Relaxed structures from a DFT study of these cases:
- bulk polar (Pca21) Hf0.5Zr0.5O2; ordered alloy, stress-free
- bulk rock-salt TaN; stress-free
- a shorted capacitor of polar (Pca21) Hf0.5Zr0.5O2 (001) between Ta-ended TaN(111) electrodes; 8 cation planes thick, ordered alloy, rock-salt TaN strained to fit the film, abrupt single-domain model

They can include metastable forms, forms that only their symmetry keeps from distorting, and reference structures, such as a clean host or a free molecule. Many lattices were held, and may come from another functional. Learned potentials proposed many of the starting structures, and made any amorphous part.

A periodic stack of film and electrode (3 H, 24 Hf, 30 N, 99 O, 40 Ta and 24 Zr atoms), relaxed in r2SCAN+rVV10 with its third lattice vector free:
220
Lattice="5.2453 0 0 0.0046 15.1053 0 1.7827 1.3482 31.3678" pbc="T T T"
Hf 5.142 4.935 0.001
Hf 0.02 10.038 0.055
O 3.516 0.972 0.73
O 0.858 1.571 0.715
O 0.864 6.581 0.676
O 3.517 10.926 0.717
O 3.455 5.895 0.754
O 0.881 11.671 0.802
O 1.438 3.96 1.133
O 4.166 8.538 1.094
O 1.508 9.01 1.09
O 4.095 13.596 1.055
O 1.477 14.07 1.055
O 4.102 3.548 1.175
Zr 2.855 15.009 2.438
Hf 0.232 2.58 2.474
Zr 2.848 4.903 2.493
Hf 0.245 7.593 2.456
Zr 2.879 10.004 2.466
Hf 0.24 12.691 2.453
O 4.619 0.893 3.19
O 1.993 1.597 3.169
O 4.631 5.924 3.189
O 1.995 6.63 3.158
O 4.637 10.991 3.188
O 1.991 11.675 3.194
O 3.927 3.549 3.721
O 1.274 3.944 3.71
O 3.931 8.601 3.675
O 1.278 8.984 3.675
O 3.917 13.641 3.677
O 1.285 14.04 3.684
Zr 2.526 2.562 5.008
Hf 5.151 4.919 5.002
Zr 2.535 7.612 4.983
Hf 5.163 9.961 4.979
Zr 2.532 12.645 4.999
Hf 5.148 14.992 4.987
O 3.391 0.853 5.68
O 0.754 1.579 5.694
O 3.387 5.891 5.657
O 0.767 6.623 5.686
O 3.401 10.931 5.662
O 0.771 11.653 5.704
O 4.1 3.545 6.246
O 1.456 3.948 6.238
O 4.111 8.585 6.225
O 1.467 8.991 6.228
O 4.108 13.613 6.24
O 1.459 14.025 6.241
Hf 5.481 2.583 7.519
Zr 2.86 4.933 7.52
Hf 5.494 7.632 7.508
Zr 2.87 9.972 7.518
Hf 5.497 12.659 7.524
Zr 2.87 14.99 7.53
O 4.625 0.884 8.232
O 2.005 1.609 8.18
O 4.641 5.921 8.191
O 2.008 6.658 8.181
O 4.643 10.956 8.208
O 2.015 11.693 8.192
O 3.934 3.556 8.76
O 1.291 3.955 8.757
O 3.944 8.592 8.76
O 1.299 9.002 8.772
O 3.944 13.619 8.784
O 1.301 14.031 8.792
Zr 2.536 2.561 10.036
Hf 5.155 4.925 10.023
Zr 2.535 7.624 10.045
Hf 5.155 9.96 10.045
Zr 2.528 12.65 10.072
Hf 5.148 14.974 10.061
O 0.76 1.576 10.726
O 3.385 5.889 10.677
O 0.768 6.619 10.743
O 3.383 10.918 10.696
O 0.76 11.665 10.75
O 3.397 0.858 10.756
O 4.101 3.554 11.27
O 1.456 3.936 11.262
O 4.106 8.58 11.289
O 1.456 8.992 11.308
O 4.102 13.607 11.324
O 1.453 14.029 11.344
Hf 5.462 2.577 12.538
Zr 2.837 4.927 12.532
Hf 5.499 7.638 12.574
Zr 2.863 9.981 12.575
Hf 5.507 12.67 12.616
Zr 2.882 14.976 12.623
O 4.611 5.94 13.243
O 2.01 6.645 13.242
O 4.65 10.943 13.239
O 2.031 11.705 13.248
O 4.626 0.902 13.332
O 1.972 1.584 13.253
O 3.891 3.572 13.774
O 1.25 3.936 13.763
O 3.947 8.595 13.799
O 3.966 13.61 13.848
O 1.317 8.999 13.859
O 1.323 14.036 13.916
Hf 5.109 4.922 15.043
Zr 2.49 2.551 15.08
Zr 2.573 7.614 15.094
Hf 5.144 9.969 15.084
Zr 2.551 12.643 15.178
Hf 5.167 14.993 15.158
O 6.04 6.622 15.74
O 3.393 0.836 15.798
O 3.414 10.935 15.787
O 6.004 11.663 15.75
O 3.47 5.962 15.877
O 6.078 1.524 15.985
O 4.016 3.472 16.239
O 1.377 4.027 16.221
O 4.148 8.59 16.296
O 4.129 13.614 16.331
O 1.484 8.96 16.452
O 1.449 13.987 16.562
Hf 5.462 2.784 17.6
Zr 2.85 4.8 17.607
Hf 5.614 7.606 17.552
Hf 5.462 12.534 17.629
Zr 2.989 9.804 17.749
Zr 2.954 14.982 17.7
O 1.993 11.589 18.179
O 4.362 1.252 18.319
O 2.087 2.993 18.338
O 4.779 4.688 18.272
O 1.811 6.383 18.282
O 4.713 10.71 18.289
O 3.946 7.937 18.623
O 3.882 13.453 18.663
H 1.515 8.87 18.801
H 1.588 0.833 18.894
O 1.134 13.629 19.343
H 3.704 3.093 19.773
Ta 1.964 11.873 20.143
Ta 1.83 3.152 20.344
Ta 4.58 4.672 20.342
Ta 1.788 6.085 20.282
Ta 4.568 1.496 20.358
Ta 4.58 10.635 20.383
Ta 4.498 7.653 20.504
Ta 4.488 13.627 20.532
Ta 1.757 9.117 20.634
Ta 1.772 15.25 20.576
N 2.793 1.647 21.618
N 2.783 4.596 21.617
N 2.681 13.505 21.567
N 2.745 7.489 21.654
N 2.824 10.666 21.701
N 5.294 3.09 21.796
N 5.333 6.087 21.872
N 5.329 12.148 21.874
N 5.259 15.143 21.908
N 5.256 9.116 21.953
Ta 3.402 15.147 23.031
Ta 6.323 1.558 23.09
Ta 3.402 3.066 23.061
Ta 6.371 4.548 23.126
Ta 3.417 6.04 23.066
Ta 6.326 7.617 23.078
Ta 3.385 9.097 23.089
Ta 6.324 10.617 23.125
Ta 3.418 12.141 23.096
Ta 6.366 13.668 23.084
N 4.45 1.549 24.243
N 4.476 4.547 24.236
N 4.463 7.576 24.215
N 4.448 10.624 24.242
N 4.466 13.682 24.229
N 1.677 6.088 24.533
N 1.658 12.145 24.535
N 1.688 3.031 24.582
N 1.655 9.094 24.58
N 1.692 15.163 24.579
Ta 5.063 3.053 25.718
Ta 2.729 4.579 25.725
Ta 5.053 6.08 25.677
Ta 2.731 7.586 25.698
Ta 5.028 9.109 25.668
Ta 2.705 10.63 25.714
Ta 5.05 12.16 25.688
Ta 2.735 13.611 25.724
Ta 5.072 15.164 25.723
Ta 2.741 1.549 25.772
N 6.054 1.552 27.114
N 6.077 4.597 27.133
N 6.069 7.557 27.086
N 6.039 10.642 27.082
N 6.054 13.606 27.126
N 3.455 3.095 27.233
N 3.434 6.079 27.211
N 3.437 9.103 27.195
N 3.41 12.122 27.213
N 3.433 15.099 27.237
Ta 2.562 1.547 28.548
Ta 5.238 3.098 28.537
Ta 5.167 6.109 28.51
Ta 2.583 7.616 28.518
Ta 5.229 9.073 28.476
Ta 2.536 10.584 28.52
Ta 5.125 12.091 28.5
Ta 2.565 4.562 28.562
Ta 2.514 13.637 28.575
Ta 5.217 15.116 28.553
O 6.138 7.558 29.777
O 6.004 10.623 29.77
O 6.007 13.485 29.824
O 6.057 4.755 29.895
O 3.311 6.077 29.893
O 3.312 12.098 29.871
Zr 4.311 3.844 31.316
Zr 4.363 8.889 31.343
Zr 4.354 13.934 31.269
Hf 6.95 16.422 31.322

A periodic stack of film and electrode (3 H, 24 Hf, 30 N, 99 O, 40 Ta and 24 Zr atoms), relaxed in r2SCAN+rVV10 with its third lattice vector free:
220
Lattice="5.2453 0 0 0.0046 15.1053 0 -1.0433 1.6906 31.221" pbc="T T T"
Zr 2.408 2.489 0.104
Hf 5.002 5.036 0.083
Hf 5.026 9.938 0.058
Zr 2.437 12.581 0.06
O 3.315 0.828 0.694
O 0.675 1.538 0.688
O 3.265 5.934 0.654
O 0.704 6.674 0.686
O 0.682 11.624 0.698
O 3.322 10.992 0.759
O 3.97 3.507 1.12
O 1.3 3.964 1.128
O 4.013 13.631 1.131
O 1.332 14.031 1.075
O 3.985 8.556 1.178
O 1.365 9.028 1.219
Hf 0.097 2.579 2.504
Zr 2.72 4.984 2.487
Hf 0.153 7.641 2.5
Hf 0.113 12.642 2.486
Zr 2.745 14.984 2.508
Zr 2.745 9.95 2.557
O 1.893 1.64 3.077
O 4.536 5.893 3.092
O 1.897 11.713 3.125
O 4.5 0.875 3.164
O 1.888 6.663 3.181
O 4.541 10.931 3.175
O 3.802 3.561 3.684
O 1.161 3.963 3.694
O 3.841 8.56 3.744
O 3.821 13.602 3.706
O 1.166 14.046 3.686
O 1.192 9.01 3.763
Zr 2.407 2.581 5.008
Hf 5.029 4.924 5
Hf 5.024 9.946 5.049
Zr 2.398 12.638 5.031
Hf 5.021 14.982 5.016
Zr 2.4 7.621 5.069
O 3.237 0.828 5.605
O 0.616 1.614 5.615
O 3.252 5.866 5.608
O 3.234 10.892 5.623
O 0.611 6.649 5.66
O 0.613 11.685 5.651
O 3.968 3.535 6.225
O 1.321 3.969 6.227
O 3.959 13.599 6.247
O 1.313 14.04 6.239
O 3.955 8.569 6.284
O 1.307 9.008 6.288
Hf 0.121 2.593 7.518
Zr 2.742 4.932 7.536
Hf 0.119 12.661 7.543
Zr 2.745 14.993 7.543
Hf 0.123 7.635 7.566
Zr 2.743 9.964 7.581
O 4.534 0.853 8.133
O 1.906 1.647 8.104
O 1.912 6.686 8.129
O 1.909 11.724 8.122
O 4.533 5.89 8.151
O 4.538 10.919 8.155
O 3.834 3.539 8.754
O 1.186 3.975 8.754
O 3.839 8.571 8.807
O 1.19 9.013 8.812
O 3.835 13.607 8.776
O 1.191 14.047 8.771
Zr 2.408 2.577 10.044
Hf -0.216 4.921 10.041
Hf -0.217 14.978 10.049
Zr 2.398 7.629 10.095
Hf -0.233 9.949 10.09
Zr 2.397 12.645 10.075
O 3.238 0.82 10.622
O 0.609 1.627 10.633
O 3.238 5.86 10.629
O 3.213 10.877 10.625
O 0.586 11.712 10.636
O 0.606 6.665 10.667
O 3.963 3.535 11.277
O 1.32 3.973 11.27
O 3.937 8.564 11.338
O 1.298 9.017 11.336
O 3.954 13.601 11.297
O 1.302 14.05 11.301
Hf 0.136 2.591 12.534
Zr 2.749 4.936 12.559
Hf 0.126 7.647 12.597
Zr 2.737 9.97 12.635
Hf 0.114 12.647 12.574
Zr 2.761 14.977 12.576
O 4.564 0.841 13.143
O 1.937 1.659 13.097
O 4.556 5.872 13.146
O 1.922 6.692 13.144
O 4.572 10.862 13.099
O 1.935 11.772 13.065
O 3.864 3.535 13.797
O 1.21 3.967 13.788
O 3.846 13.588 13.821
O 1.209 14.054 13.831
O 3.851 8.537 13.872
O 1.186 9.014 13.87
Zr 2.447 2.551 15.022
Hf -0.206 4.932 15.038
Zr 2.387 7.603 15.13
Hf -0.292 9.931 15.121
Zr 2.34 12.654 15.091
Hf -0.222 14.978 15.071
O 3.123 10.828 15.422
O 0.527 11.732 15.504
O 0.678 1.597 15.65
O 3.272 5.865 15.632
O 3.258 15.919 15.579
O 0.597 6.661 15.658
O 1.338 3.968 16.312
O 3.888 13.577 16.333
O 3.993 3.548 16.372
O 1.202 9.013 16.399
O 1.202 14.096 16.43
O 3.824 8.523 16.479
Hf 0.253 2.618 17.507
Hf 0.037 12.643 17.541
Zr 2.777 4.822 17.585
Zr 2.599 10.034 17.568
Hf 0.16 7.711 17.658
Zr 2.832 14.835 17.661
O 4.53 10.75 17.802
O 1.956 11.994 17.839
O 4.188 1.221 18.075
O 1.651 6.394 18.086
O 1.628 1.296 18.458
O 4.317 6.155 18.586
Ta 4.481 10.657 19.848
Ta 1.816 12.104 19.916
Ta 4.17 1.593 20.046
Ta 1.548 3.045 20.056
Ta 1.668 6.125 20.112
Ta 4.139 4.644 20.178
Ta 1.679 9.126 20.245
Ta 4.216 13.605 20.231
Ta 1.528 15.205 20.211
Ta 4.132 7.598 20.264
N -0.198 3.075 21.333
N -0.183 9.166 21.333
N -0.018 12.045 21.277
N -0.041 6.097 21.35
N -0.222 15.216 21.39
N 2.423 1.581 21.545
N 2.355 4.557 21.534
N 2.4 10.66 21.535
N 2.368 13.661 21.51
N 2.312 7.589 21.645
Ta 0.538 1.594 22.744
Ta 3.437 12.12 22.746
Ta 0.493 13.586 22.701
Ta 3.448 3.111 22.819
Ta 0.465 4.574 22.769
Ta 3.364 6.089 22.758
Ta 0.457 7.624 22.773
Ta 3.404 9.128 22.778
Ta 0.486 10.638 22.76
Ta 3.406 15.117 22.763
N 1.557 3.093 23.914
N 1.517 6.119 23.92
N 1.569 12.127 23.904
N 1.535 15.129 23.86
N 1.516 9.118 23.953
N 4.002 1.54 24.205
N 3.993 10.608 24.238
N 4.027 13.621 24.23
N 3.988 4.632 24.279
N 3.981 7.623 24.259
Ta 2.128 1.545 25.345
Ta 2.155 13.654 25.326
Ta -0.158 15.161 25.337
Ta -0.193 3.076 25.352
Ta 2.113 4.62 25.361
Ta -0.191 6.135 25.439
Ta 2.112 7.61 25.427
Ta 2.124 10.619 25.408
Ta -0.158 12.109 25.407
Ta -0.182 9.125 25.484
N 3.118 3.048 26.806
N 3.182 12.151 26.799
N 3.152 15.181 26.798
N 0.49 1.551 26.871
N 0.502 4.565 26.894
N 3.121 6.094 26.863
N 3.124 9.139 26.867
N 0.55 13.663 26.873
N 0.493 7.604 27.011
N 0.571 10.628 26.992
Ta 2.227 1.559 28.191
Ta -0.397 3.025 28.178
Ta 2.262 4.527 28.185
Ta 2.272 7.592 28.25
Ta -0.288 12.182 28.21
Ta 2.326 13.689 28.153
Ta -0.367 15.166 28.187
Ta -0.404 6 28.31
Ta -0.401 9.151 28.313
Ta 2.387 10.66 28.288
O 3.316 12.37 29.434
O 3.135 2.985 29.531
O 0.539 4.398 29.487
H 0.827 8.243 29.478
O 0.62 13.717 29.464
O 3.046 5.967 29.576
O 3.124 8.971 29.576
O 3.067 15.24 29.62
O 0.349 16.633 29.586
H 0.115 6.642 29.946
O -0.131 10.624 29.861
H 2.038 10.929 30.188
Zr 1.381 9.37 31.078
Hf 3.972 16.721 31.104
